Simulation summary

crystal  symmetry  method  remark  ω_max(Γ) [cm⁻¹]
Ni₂AgAl₃  P4/mmm, no. 123  PBEsol  without LO-TO splitting  356
IrNi₅  C2/m, no. 12  r2SCAN  doubtful; without LO-TO splitting  277
Sc₄Ag₂ZnGa  R3̄m, no. 166  MACE-MPA-0 (machine-learned potential)  without LO-TO splitting  189
FePtCu  Imm2, no. 44  PBEsol  without LO-TO splitting  241
V₈Sn  I4/mmm, no. 139  PET-OMat-S (machine-learned potential)  without LO-TO splitting  317
ordered Sr₀.₅Ca₁.₅Zn  P4mm, no. 99  PBEsol  without LO-TO splitting  173
FePdP  P4/nmm  SevenNet-l3i5 (machine-learned potential)  without LO-TO splitting  412
LiRhSe2  P-3m1  N12  without LO-TO splitting  285
TaNiAl₂  P4/mmm, no. 123  SevenNet-l3i5 (machine-learned potential)  without LO-TO splitting  360
CaIr₄Si₂  P4₂/mnm, no. 136  PBEsol  without LO-TO splitting  398
Pd₂Ni₃  R3̄m, no. 166  MACE-MPA-0 (machine-learned potential)  without LO-TO splitting  262
Cu2InAlTe4  I-42m  PET-OMAD-S (machine-learned potential)  without LO-TO splitting  319
Ca₃PtAl₃Sn₂  P6̄2m, no. 189  PBEsol  without LO-TO splitting  326
Ba₃Al₂Ge₂  Immm, no. 71  SevenNet-0 (machine-learned potential)  without LO-TO splitting  290
Zr₂Ta₃C₅  I4/mmm, no. 139  MACE-MPA-0 (machine-learned potential)  without LO-TO splitting  620
TaNb5Ru6  Immm  MACE-MPA-0 (machine-learned potential)  without LO-TO splitting  219